Computed values

Nb6PtAg (Pm-3), Au dopant on an Ag site, on 1 of 4 sublattice sites; SG4; substitutional energy -1.16 eV
Nb6WC2N5 (P1), neutral missing N atom (site 5 of 5), 28-atom host supercell; HSE06; DOS near EF (about ±0.4 eV) 0.212 states/eV per atom
RhCoHgAl (F-43m); MACE-MPA-0 (machine-learned potential); V/N 14.9 Å³ per atom
In4GaP3As2(100) surface (Imm2), 4.1 Å slab; PBEsol; theoretical minimum direct band gap 1.609 eV
MgZn3S4 (P3m1), neutral Zn vacancy (site 5 of 6), 48-atom cell, from the pure elements; PET-OMat-S (machine-learned potential); formation energy 3.90 eV
SnPt2SSe5 (P3m1), neutral Se-on-Pt antisite (next to 6 Se), 36-atom cell; r²SCAN+D3(BJ); average outward movement of the atoms coordinating the defect site 0.140 angstrom; largest atomic shift in the host crystal 0.148 angstrom
La3CrAl3Ge2 (P-62m); r2SCAN; unit-cell parameter a 7.277 angstrom; lattice parameter c 4.479 angstrom; D_calc 5.618 g/cm^3; average distance from each atom to its closest neighbor 2.873 angstrom; shortest interatomic contact 2.794 angstrom
Pd2In3 (P-3m1); LDA; DOS near EF (about ±0.4 eV) 0.298 states/eV per atom